Calculated properties

scalar-relativistic r2SCAN gives a two-atom system of uncharged Ar and Ru in free space (lowest electronic state found) an energy of the next electron configuration found above the lowest (1.1 Å apart) of 0.29 eV, an energy of the next electron configuration found above the lowest (1.2 Å apart) of 0.85 eV, an energy of the next electron configuration found above the lowest (1.3 Å apart) of 0.92 eV, an energy of the next electron configuration found above the lowest (1.4 Å apart) of 0.47 eV, an energy of the next electron configuration found above the lowest (1.5 Å apart) of 0.05 eV and an energy of the next electron configuration found above the lowest (1.6 Å apart) of 0.07 eV.
scalar-relativistic r2SCAN gives a two-atom system of uncharged Na and K in free space (lowest electronic state found) an energy of the next electron configuration found above the lowest (0.35 Å apart) of 0.93 eV, an energy of the next electron configuration found above the lowest (0.5 Å apart) of 0.26 eV, an energy of the next electron configuration found above the lowest (0.6 Å apart) of 0.11 eV, an energy of the next electron configuration found above the lowest (0.7 Å apart) of 0.22 eV, an energy of the next electron configuration found above the lowest (0.8 Å apart) of 0.47 eV and an energy of the next electron configuration found above the lowest (0.9 Å apart) of 0.66 eV.
scalar-relativistic r2SCAN predicts that a two-atom system of uncharged Ru and In in free space (lowest electronic state found) has an energy of the next electron configuration found above the lowest (1.5 Å apart) of 0.74 eV, an energy of the next electron configuration found above the lowest (1.6 Å apart) of 0.14 eV, an energy of the next electron configuration found above the lowest (1.8 Å apart) of 0.05 eV, an energy of the next electron configuration found above the lowest (2 Å apart) of 0.12 eV, an energy of the next electron configuration found above the lowest (2.2 Å apart) of 0.19 eV and an energy of the next electron configuration found above the lowest (2.4 Å apart) of 0.05 eV.
scalar-relativistic r2SCAN gives a two-atom system of uncharged Li and Ca in free space (lowest electronic state found) an energy of the next electron configuration found above the lowest (2.8 Å apart) of 0.25 eV and an energy of the next electron configuration found above the lowest (3 Å apart) of 0.41 eV.
scalar-relativistic r2SCAN predicts that an isolated pair of neutral V and Au atoms (lowest electronic state found) has an energy of the next electron configuration found above the lowest (0.3 Å apart) of 0.54 eV, an energy of the next electron configuration found above the lowest (0.45 Å apart) of 0.34 eV, an energy of the next electron configuration found above the lowest (0.5 Å apart) of 0.47 eV, an energy of the next electron configuration found above the lowest (0.6 Å apart) of 0.51 eV, an energy of the next electron configuration found above the lowest (0.8 Å apart) of 0.97 eV and an energy of the next electron configuration found above the lowest (0.9 Å apart) of 0.94 eV.
scalar-relativistic r2SCAN gives a two-atom system of uncharged H and Sb in free space (lowest electronic state found) an energy of the next electron configuration found above the lowest (0.25 Å apart) of 0.64 eV, an energy of the next electron configuration found above the lowest (0.3 Å apart) of 0.83 eV, an energy of the next electron configuration found above the lowest (0.35 Å apart) of 0.90 eV, an energy of the next electron configuration found above the lowest (0.4 Å apart) of 0.90 eV, an energy of the next electron configuration found above the lowest (0.45 Å apart) of 0.89 eV and an energy of the next electron configuration found above the lowest (0.5 Å apart) of 0.91 eV.
scalar-relativistic r2SCAN gives a two-atom system of uncharged Re and Au in free space (lowest electronic state found) an energy of the next electron configuration found above the lowest (0.5 Å apart) of 0.28 eV, an energy of the next electron configuration found above the lowest (0.6 Å apart) of 0.28 eV, an energy of the next electron configuration found above the lowest (0.7 Å apart) of 0.19 eV, an energy of the next electron configuration found above the lowest (0.8 Å apart) of 0.50 eV, an energy of the next electron configuration found above the lowest (0.9 Å apart) of 0.39 eV and an energy of the next electron configuration found above the lowest (1 Å apart) of 0.30 eV.
scalar-relativistic r2SCAN gives a two-atom system of uncharged Ga and Pb in free space (lowest electronic state found) an energy of the next electron configuration found above the lowest (1.8 Å apart) of 0.79 eV, an energy of the next electron configuration found above the lowest (2 Å apart) of 0.10 eV, an energy of the next electron configuration found above the lowest (2.2 Å apart) of 0.43 eV and an energy of the next electron configuration found above the lowest (2.4 Å apart) of 0.84 eV.
scalar-relativistic r2SCAN gives a two-atom system of uncharged He and Hf in free space (lowest electronic state found) an energy of the next electron configuration found above the lowest (2.2 Å apart) of 0.15 eV, an energy of the next electron configuration found above the lowest (2.4 Å apart) of 0.10 eV, an energy of the next electron configuration found above the lowest (2.6 Å apart) of 0.06 eV, an energy of the next electron configuration found above the lowest (2.8 Å apart) of 0.02 eV and an energy of the next electron configuration found above the lowest (3.25 Å apart) of 0.02 eV.
scalar-relativistic r2SCAN predicts that a two-atom system of uncharged Cu and Re in free space (lowest electronic state found) has an energy of the next electron configuration found above the lowest (2 Å apart) of 0.39 eV and an energy of the next electron configuration found above the lowest (2.2 Å apart) of 0.51 eV.
scalar-relativistic r2SCAN gives a two-atom system of uncharged Li and Mg in free space (lowest electronic state found) an energy of the next electron configuration found above the lowest (0.7 Å apart) of 0.82 eV, an energy of the next electron configuration found above the lowest (0.8 Å apart) of 0.98 eV, an energy of the next electron configuration found above the lowest (0.9 Å apart) of 0.82 eV, an energy of the next electron configuration found above the lowest (1 Å apart) of 0.74 eV, an energy of the next electron configuration found above the lowest (1.1 Å apart) of 0.73 eV and an energy of the next electron configuration found above the lowest (1.2 Å apart) of 0.78 eV.
scalar-relativistic r2SCAN predicts that an isolated pair of neutral Si and Ru atoms (lowest electronic state found) has an energy of the next electron configuration found above the lowest (1.6 Å apart) of 0.25 eV, an energy of the next electron configuration found above the lowest (1.8 Å apart) of 0.33 eV and an energy of the next electron configuration found above the lowest (2 Å apart) of 0.36 eV.
scalar-relativistic r2SCAN gives a two-atom system of uncharged Ga and Nb in free space (lowest electronic state found) an energy of the next electron configuration found above the lowest (1 Å apart) of 0.79 eV, an energy of the next electron configuration found above the lowest (1.1 Å apart) of 0.85 eV, an energy of the next electron configuration found above the lowest (1.2 Å apart) of 0.82 eV, an energy of the next electron configuration found above the lowest (1.3 Å apart) of 0.68 eV, an energy of the next electron configuration found above the lowest (1.4 Å apart) of 0.15 eV and an energy of the next electron configuration found above the lowest (1.5 Å apart) of 0.29 eV.
scalar-relativistic r2SCAN gives a two-atom system of uncharged Mo and Ba in free space (lowest electronic state found) an energy of the next electron configuration found above the lowest (1.4 Å apart) of 0.04 eV, an energy of the next electron configuration found above the lowest (1.5 Å apart) of 0.20 eV, an energy of the next electron configuration found above the lowest (1.6 Å apart) of 0.51 eV, an energy of the next electron configuration found above the lowest (1.8 Å apart) of 0.69 eV, an energy of the next electron configuration found above the lowest (2 Å apart) of 0.64 eV and an energy of the next electron configuration found above the lowest (2.2 Å apart) of 0.12 eV.
scalar-relativistic r2SCAN gives a two-atom system of uncharged V and Fe in free space (lowest electronic state found) an energy of the next electron configuration found above the lowest (0.2 Å apart) of 0.75 eV, an energy of the next electron configuration found above the lowest (0.4 Å apart) of 0.04 eV, an energy of the next electron configuration found above the lowest (0.45 Å apart) of 0.32 eV, an energy of the next electron configuration found above the lowest (0.5 Å apart) of 0.81 eV, an energy of the next electron configuration found above the lowest (0.6 Å apart) of 0.96 eV and an energy of the next electron configuration found above the lowest (0.7 Å apart) of 0.54 eV.
scalar-relativistic r2SCAN predicts that a two-atom system of uncharged Li and Nb in free space (lowest electronic state found) has an energy of the next electron configuration found above the lowest (0.9 Å apart) of 0.77 eV, an energy of the next electron configuration found above the lowest (1 Å apart) of 0.52 eV, an energy of the next electron configuration found above the lowest (1.1 Å apart) of 0.29 eV, an energy of the next electron configuration found above the lowest (1.2 Å apart) of 0.10 eV, an energy of the next electron configuration found above the lowest (1.3 Å apart) of 0.06 eV and an energy of the next electron configuration found above the lowest (1.4 Å apart) of 0.06 eV.